First-principles data

Sc<sub>5</sub>Bi (Cmmm, orthorhombic), (010) surface, film thickness 20.9 Å; WC (remark: doubtful: it includes the strain energy of another functional's geometry); surface energy σ 1.64 J/m²